Simulation summary

1. film of orthorhombic Pd2B(101) on orthorhombic CaTiO3(010): r2SCAN+rVV10 with HSE06 band edges (remark: this method failed a lab check: a barrier's change between two metals on one substrate) electron barrier height 1.29 eV, hole barrier height 2.63 eV
2. Pb(111) on B-terminated aluminium diboride-type TaB2(0001): r2SCAN+rVV10 interface separation energy 1.33 J/m2, W_ad (capped at 2γ_metal) 0.93 J/m2, contact angle (CA) 0 °, interlayer distance at the interface 2.56 Å